- monoclinic AlInB<sub>10</sub>As<sub>12</sub> in Cm: DFT (PBE) (remark: doubtful: it includes the strain energy of another functional's geometry) energy of mixing from AlB5As6 and InB5As6 in the Pm structure 1.699 meV/atom